First-principles data

We ran r2SCAN+rVV10 on SrCaPtAl (R3m) and found that its ε_1 at 633 nm is -6.9 and its imaginary part of the dielectric constant at a wavelength of 633 nm is 7.3.
When InMgCa3 (Cmcm) is calculated with r2SCAN, the per-atom electron population of the occupied In(5s) states is 1.7, the band center ε_5s − E_F of occupied In states is -5.20 eV, the per-atom electron population of the occupied In(5p) states is 3.7 and the band center ε_5p − E_F of occupied In states is -1.29 eV.
When InSc2P (R-3m) is calculated with r2SCAN, the ⟨q_Bader⟩(Sc) is 1.56 e, the ⟨q_Bader⟩(In) is -1.21 e and the ⟨q_Bader⟩(P) is -1.91 e.
When CuLaAsO (P4/nmm) is calculated with r2SCAN, the ε_1 at 633 nm is 8.2 and the imaginary part of the dielectric constant at a wavelength of 633 nm is 0.94.
We ran r2SCAN+rVV10 shifted to the HSE06 gap on Sn2GeS4 (P21/m) and found that its refractive index at 589 nm in a direction 32° from the a axis is 3.14, its principal refractive index at 589 nm (axis inclined 15° to c) is 3.35 and its refractive index n_b at 589 nm is 3.36.
We ran r2SCAN+U on PuRhSr2O6 (P2_1/c) and found that its volume per atom is 13.6 Å3/atom.
We ran r2SCAN on Ru6NiNb5 (Immm) and found that its ε_2^inter(0.5 eV) is 67, its ε_2^inter(0.75 eV) is 45, its ε_2^inter(1 eV) is 41, its ε_2^inter(1.25 eV) is 35, its ε_2^inter(1.5 eV) is 37 and its ε_2^inter(2 eV) is 37.
We ran r2SCAN+rVV10 on CuLaBaTeSe2 (Cmcm) (remark: elastically unstable) and found that its D_calc is 5.70 g/cm3.